{"formula": "Na2CdCl4", "sg": "Pbam, no. 55", "case": "S-on-Cl substitution", "xc": "r2SCAN+rVV10, against HSE06's band edges", "defect's donor level, below the conduction-band bottom [eV]": 3.80, "dopant's acceptor level above the valence-band top [eV]": 2.22, "defect's deepest level, from the nearer band edge [eV]": 2.22}
{"formula": "Pb3(AsO4)2", "sg": "C2, no. 5", "case": "Tl-on-Pb substitution", "xc": "r2SCAN, against HSE06's band edges", "defect's donor level, below the conduction-band bottom [eV]": 3.61, "dopant's acceptor level above the valence-band top [eV]": 1.15, "defect's deepest level, from the nearer band edge [eV]": 1.15}
{"formula": "PbCu2O2", "sg": "C2/c", "case": "interstitial H", "xc": "a hydrogen-like model (on r2SCAN's band mass)", "defect's donor level, below the conduction-band bottom [eV]": 0.02, "defect's deepest level, from the nearer band edge [eV]": 0.02}
{"formula": "hexagonal Li2O2", "sg": "P63/mmc", "case": "interstitial H", "xc": "r2SCAN, against HSE06's band edges", "defect's donor level, below the conduction-band bottom [eV]": 4.11, "interstitial hydrogen's acceptor level above the valence-band top [eV]": 1.23, "defect's deepest level, from the nearer band edge [eV]": 1.23}
{"formula": "LiBC", "sg": "P6_3/mmc, no. 194", "case": "interstitial H", "xc": "r2SCAN, against HSE06's band edges", "defect's donor level, below the conduction-band bottom [eV]": 0.36, "interstitial hydrogen's acceptor level above the valence-band top [eV]": 1.24, "defect's deepest level, from the nearer band edge [eV]": 0.36}
{"formula": "LiGaS2", "sg": "Pna2_1, no. 33", "case": "P-on-S substitution", "xc": "r2SCAN+rVV10, against HSE06's band edges", "defect's donor level, below the conduction-band bottom [eV]": 3.28, "dopant's acceptor level above the valence-band top [eV]": 1.84, "defect's deepest level, from the nearer band edge [eV]": 1.84}
{"formula": "Rb2AgSbCl6", "sg": "P2_1/c, no. 14", "case": "interstitial H", "xc": "r2SCAN+rVV10, against HSE06's band edges", "defect's donor level, below the conduction-band bottom [eV]": 1.47, "defect's acceptor level, above the valence-band top [eV]": 1.03, "defect's deepest level, from the nearer band edge [eV]": 1.03}
{"formula": "ZnAl2S4", "sg": "Pmm2, no. 25", "case": "P-on-S substitution", "xc": "r2SCAN, against HSE06's band edges", "defect's donor level, below the conduction-band bottom [eV]": 3.06, "dopant's acceptor level above the valence-band top [eV]": 0.65, "defect's deepest level, from the nearer band edge [eV]": 0.65}
{"formula": "RaAcI5", "sg": "P2_1/m, no. 11", "case": "Te-on-I substitution", "xc": "r2SCAN+rVV10, against HSE06's band edges", "defect's donor level, below the conduction-band bottom [eV]": 2.56, "dopant acceptor level above the valence-band top [eV]": 1.06, "defect's deepest level, from the nearer band edge [eV]": 1.06}
{"formula": "Cs2SiSe3", "sg": "C2/m", "case": "As on Se's site", "xc": "r2SCAN+rVV10, against HSE06's band edges", "defect's donor level, below the conduction-band bottom [eV]": 2.30, "dopant's acceptor level above the valence-band top [eV]": 1.44, "defect's deepest level, from the nearer band edge [eV]": 1.44}
{"formula": "Y2ZrSe5", "sg": "Pnma, no. 62", "case": "interstitial H", "xc": "r2SCAN, against HSE06's band edges", "defect's donor level, below the conduction-band bottom [eV]": 0.72, "defect's acceptor level, above the valence-band top [eV]": 0.90, "defect's deepest level, from the nearer band edge [eV]": 0.72}
{"formula": "SbB3O6", "sg": "C2, no. 5", "case": "Be-on-B substitution", "xc": "r2SCAN, against HSE06's band edges", "defect's donor level, below the conduction-band bottom [eV]": 5.32, "dopant's acceptor level above the valence-band top [eV]": 1.28, "defect's deepest level, from the nearer band edge [eV]": 1.28}